Simulation summary

Crystal; System; Functional; Remark; Result
reaction Si3H8* → SiH3SiH2* + SiH3* on Ni-terminated δ-Ni2Si(100) (axes b < a < c) precovered with 2.9 PF3 per nm²; supercell area of 1.05 nm²; RPBE//rev-vdW-DF2; "not checked against measurements; the layer rearranges into a higher form than its reference, and a lower one may exist; an adsorbate has partly split; it may split as it lands"; reaction energy at infinite separation of the adsorbed species -1.18 eV
bare Ir(111); reaction Ru(EtCp)2 → Ru(EtCp)* + EtCp* (dissociative adsorption), 1.02 nm² cell; rev-vdW-DF2//r2SCAN+rVV10; not checked against measurements; "reaction energy ΔE, separated reactants → product -2.77 eV; reaction energy at the most stable site found, from separated reactants to product -2.90 eV"
the reaction H2O* → OH* + H* on Rh(211) precovered with 7.5 O per nm²; 1.07 nm² cell; r2SCAN+rVV10//rev-vdW-DF2; "not checked against measurements; the slab's lower magnetic state isn't used"; reaction energy at infinite separation of the adsorbed species 0.04 eV
N(CH3)3 transfer from adsorbed AlH3(N(CH3)3) to the Al-terminated Ni2Al3(10-11) surface (leaving adsorbed AlH3); -; optB88-vdW//rev-vdW-DF2; this method puts whole depositions too far uphill; reaction energy at infinite separation of the adsorbed species -0.01 eV
reaction Ru(acac)* → Ru* + acac* on Al/Ru-terminated RuAl(110); acac: acetylacetonate; r2SCAN+rVV10//rev-vdW-DF2; "this method puts whole depositions too far uphill; the slab's lower magnetic state isn't used"; reaction energy at infinite separation of the adsorbed species -0.04 eV
the reaction I2* → 2 I* on Al-terminated D023-ZrAl3(110); -; r2SCAN+rVV10//rev-vdW-DF2; not checked against measurements; reaction energy at infinite separation of the adsorbed species -2.65 eV
HCO* → CO* + H* step on the (001) face of Al/Cu-terminated η2-CuAl, indexed with b < c < a; -; rev-vdW-DF2; not checked against measurements; reaction energy at infinite separation of the adsorbed species 0.73 eV
I-transfer step from adsorbed BH2I to the Mo(111) surface, BH2I* → BH2* + I*; -; optB88-vdW//rev-vdW-DF2; not checked against measurements; reaction energy at infinite separation of the adsorbed species -3.64 eV
hydroxylated (001) surface of anatase TiO2, bearing 4.7 terminal OH groups per square nanometre; "reaction O-H* + O-Ti(OMe)3* → (O)2Ti(OMe)2* + MeOH (later ligand exchange; following O-H* + Ti(OMe)4 → O-Ti(OMe)3* + MeOH; the grafted Ti is bonded to one O and one OH of the surface), 1.28 nm² supercell"; ωB97M-V//r2SCAN+rVV10; not checked against measurements; best-site reaction energy, products separated 0.85 eV
Al(CH3)Cl2* dissociation into AlCl2* and CH3* on Co(0001); -; rev-vdW-DF2; "this method puts whole depositions too far uphill; a bond is so stretched that an adsorbate may be little more than its pieces"; reaction energy at infinite separation of the adsorbed species 0.09 eV
Na2Si2O5 in non-crystalline form; reaction Na-O + HF → Na-F + H-O of one molecule with one Na-O bond, 3 typical bonds, averaged; r2SCAN+rVV10; "this method missed its lab check on reaction energies; a learned potential made the glass; the search is unsure in glasses with a metal; many such bonds gave no path; at some sites the attacked bond doesn't fully break"; E(product) − E(empty glass) − E(free molecule) -0.97 eV
H-precovered GaN(0001), reaction site excepted; "reaction NH3(g) + C2H5* → NH2* + C2H6(g) (exchange with a surface group; the molecule's H atom bonds to the surface group's C atom, and the rest of the molecule stays on the surface) at a surface Ga atom, θ(H) = 3/4, H adsorbed on a neighbouring Ga atom, in-plane cell area 1.05 nm²"; RPBE//r2SCAN+rVV10; not checked against measurements; "product-complex energy relative to the separated reactants (products adsorbed, not yet desorbed) -0.28 eV; energy required to desorb the gaseous product -0.58 eV"
fivefold-coordinated site on GaF3(01-12); ligand transfer F* + SiCl3(CH3) → Cl* + SiFCl2(CH3), which hands Cl to a top Ga atom (originally bonded to 5 F), 2.01 nm² supercell; rev-vdW-DF2//r2SCAN+rVV10; "not checked against measurements; the ligand ends on another atom"; "energy change of reaction, separated reactants to products after desorption -0.70 eV; E_des(product) 0.41 eV"
InGaZnO4 in non-crystalline form; reaction Zn-O + NH3 → Zn-NH2 + H-O of one molecule with one Zn-O bond, at one 1.97 Å bond picked for a low transition state, with the attacked Zn bonded to 5 O, and the leaving O to 2 Zn, 1 Ga and 1 In at angles of 91°, 104° and 148° to the bond; r2SCAN+rVV10; "this method missed its lab check on reaction energies; a learned potential made the glass; other bonds change too; the search is unsure in glasses with a metal; the attacked bond doesn't fully break; includes a lasting rearrangement of the glass"; E(product) − E(empty glass) − E(free molecule) -0.32 eV
HfAl2O5 in non-crystalline form; reaction Hf-O + H2 → Hf-H + H-O of one molecule with one Hf-O bond, one typical site with d(Hf–O) = 2.11 Å, CN(attacked Hf) = 8 O, CN(leaving O) = 2 Al + 1 Hf, angles at O = 106° and 113° to this bond; PBE0-D3(BJ) on r2SCAN+rVV10 geometries; "the same calculation in r2SCAN+rVV10 missed its lab check on reaction energies; a learned potential made the glass; other bonds change too; the search is unsure in glasses with a metal; the attacked bond doesn't fully break"; E(product) − E(empty glass) − E(free molecule) 1.66 eV
CH3* → CH2* + H* step on CoSi(100) with Co/Si termination and a CH3 precoverage of 6.8 nm⁻²; supercell area of 1.17 nm²; r2SCAN+rVV10//rev-vdW-DF2; "not checked against measurements; the layer rearranges into a higher form than its reference, and a lower one may exist; the slab's lower magnetic state isn't used"; reaction energy at infinite separation of the adsorbed species 0.31 eV
reaction Ni(tmeda)(C2H5)Cl* + H* → Ni(tmeda)Cl* + C2H6* on Al-terminated NiAl(100); tmeda: tetramethylethylenediamine; r2SCAN+rVV10//rev-vdW-DF2; "this method puts whole depositions too far uphill; a bond is so stretched that an adsorbate may be little more than its pieces; a pose with a barely broken bond is lower"; reaction energy at infinite separation of the adsorbed species -2.00 eV
surface reaction HCOOH* → COOH* + H* over Ru(10-15) at a chd coverage of 1.2 per nm²; 1.69 nm² cell, chd: 1,3-cyclohexadiene; RPBE//rev-vdW-DF2; not checked against measurements; reaction energy at infinite separation of the adsorbed species -0.76 eV
elementary step Ti(CH3)Cl3* + H* → Ti(CH3)Cl2* + HCl* on Si/Ti-terminated Ti5Si3(0001); -; r2SCAN+rVV10//rev-vdW-DF2; "this method puts whole depositions too far uphill; run without spin, with rev-vdW-DF2's change with spin added; the program warned about an electronic state"; reaction energy at infinite separation of the adsorbed species 1.91 eV
the reaction SiBrCl* → SiCl* + Br* on Sc/Si-terminated ScSi(010) (axes c < a < b); -; RPBE//rev-vdW-DF2; "not checked against measurements; a bond is so stretched that an adsorbate may be little more than its pieces"; reaction energy at infinite separation of the adsorbed species -1.28 eV
α-Al2O3(0001) hydroxylated to 5.1 terminal OH/nm² and 5.1 bridging OH/nm²; reaction O-H* + ZrCl4 → O-ZrCl3* + HCl (first ligand exchange), cell area 1.37 nm²; HSE06-D3(BJ)//r2SCAN+rVV10; not checked against measurements; "final-state energy with the by-product desorbed, referenced to the isolated reactants -0.73 eV; reaction energy ΔE from non-interacting reactants to adsorbed products, desorption not included -1.10 eV; ΔE_des (gaseous product) 0.37 eV"
the reaction CH2CNHCH* → CH2CNHC* + H* on Ni(111); -; RPBE//rev-vdW-DF2; not checked against measurements; reaction energy at infinite separation of the adsorbed species 0.16 eV
reaction N2* → 2 N* on Mo/Si-terminated tetragonal MoSi2(110); -; RPBE//rev-vdW-DF2; not checked against measurements; reaction energy at infinite separation of the adsorbed species -1.21 eV
the reaction Ni(dmap)2* + H* → Ni(dmap)* + Hdmap* on Ni/Si-terminated NiSi(010) (axes b < a < c); Hdmap: 1-dimethylamino-2-propanol, dmap: 1-dimethylamino-2-propoxide; rev-vdW-DF2; this method puts whole depositions too far uphill; reaction energy at infinite separation of the adsorbed species -0.87 eV